Calculated properties

Q: What does DFT-r2SCAN give for Pb2TiGeO6 (P4mm)?
A: The average electron effective mass is 1.50 m₀.

Task: estimate the DFT-r2SCAN result for Li2CuBr3 (Imm2).
Answer: average electron effective mass 0.36 m₀

Task: estimate the DFT-r2SCAN result for PbCl2-type thorium disulfide.
Answer: average electron effective mass 0.80 m₀

Task: estimate the DFT-r2SCAN result for MgBe2F6 (C2/c).
Answer: average electron effective mass 0.62 m₀

Task: estimate the r2SCAN+U+rVV10 result for TlBiCo2Cl8 (R-3).
Answer: average electron effective mass 11.00 m₀

Task: estimate the r2SCAN+rVV10 result for Tl2BaPuCl8 (P2/m).
Answer: average electron effective mass 8.60 m₀

Q: What does DFT-r2SCAN give for LiGaSi2O6 clinopyroxene (C2/c)?
A: The average electron effective mass is 0.47 m₀.

Q: What does DFT-r2SCAN give for HfZrO4 (HZO) (I41/a)?
A: The average electron effective mass is 0.97 m₀.

Q: What does r2SCAN+U+rVV10 give for Cs2NiBr5 (I4mm)?
A: The average electron effective mass is 2.50 m₀.

Q: What does DFT-r2SCAN give for Cu2CdSnS4 (Pmn21)?
A: The average electron effective mass is 0.11 m₀.

Task: estimate the DFT-r2SCAN result for Ag6TeS2 (C2/c).
Answer: average electron effective mass 0.18 m₀

Task: estimate the r2SCAN+rVV10 result for Rb2OsBr6 (I4/mmm).
Answer: average electron effective mass 6.40 m₀